Computed values

Formula; Symmetry; System; Theory; Remark; Result
H-atom loss on electron ionization of gaseous Sn(O)H (products: SnO⁺ + H + 2 e⁻); -; -; r2SCAN-D4//ωB97X-D3(BJ); not checked against measurements; thermochemical threshold energy at 0 K 10.53 eV
polar orthorhombic Hf0.5Zr0.5O2 (space group Pca2_1) with 6.25% of the cations replaced by Sc and 6.25% by Ta; -; stress-free, one quasi-random Hf14Zr14Sc2Ta2O64 cell, single domain, axis 1 the long one and 3 along the polarization as counted from fluorite; PBEsol; not checked against measurements; "elastic constant C44 85 GPa; elastic constant C55 87 GPa; elastic constant C66 125 GPa"
interstitial F at the coincidence interface of C54 TiSi2(001) with Ru(0001); -; one solute atom per 0.79 nm², matched at 1:3 surface cells, rotated by 29.9°, Ru strained by 2% and 1.4%, with a the shortest axis and c the longest; PBEsol; "the same calculation in r2SCAN missed its lab check; an idealized interface, with no sites tried inside the Ru; the conductor would break within itself first"; Rice-Wang change in the work of separation per solute atom (negative if embrittling) (solute on the TiSi2 fracture surface) -4.19 eV
GaAs (F-43m) with C on 3.12% of the Ga sites (6.9×10²⁰ cm⁻³); -; periodic array of neutral dopants, at the undoped r2SCAN lattice, no spin-orbit coupling; TASK on r2SCAN geometries; "not checked against measurements; one dopant per cell can't show mixed charge states"; number of free carriers per dopant in the host's bands 0.00
gas-phase reaction SiMe3(NEt2) → SiHMe3 + EtN=CHMe; -; -; r2SCAN-D4//PBE0-D3(BJ); not checked against measurements; activation enthalpy at 298 K (one step) 316.2 kJ/mol
rutile TiO2; P42/mnm; aluminum substituting for titanium next to an oxygen vacancy, charge 0, spin 1/2, about C1 symmetry, nucleus: Ti with 6 O at 1.86 to 2.04 Å, 2.8 Å from the atom with the most spin; r2SCAN on HSE06 geometries; -; net spin on the atom (in its Voronoi cell) 0.187 electrons
AlHI2* → AlHI* + I* on Al/Ni-terminated NiAl(110); -; -; rev-vdW-DF2; -; "Al-I distance in the transition state (breaking bond) 2.94 Å; magnitude of the transition state's imaginary frequency (rigid slab) 19 cm-1; net Bader charge on the adsorbate in the transition state 0.05 e; zero-point correction to the forward barrier -0.01 eV"
F-doped InGaZnO4 (R3m, 1.56% of O sites, 7.7×10²⁰ cm⁻³); -; crystal with Ga and Zn in separate layers, periodic array of neutral dopants, site beside 1 Ga and 3 Zn, at the undoped r2SCAN lattice, site symmetry 3m, no spin-orbit coupling; TASK on r2SCAN geometries; "not checked against measurements; another form is close in energy, and other methods may prefer it"; dopant scattering potential for electrons (rms matrix element times cell volume, between states 0.60 Å⁻¹ apart and 1.09 eV from the band edge) 17 eV Å³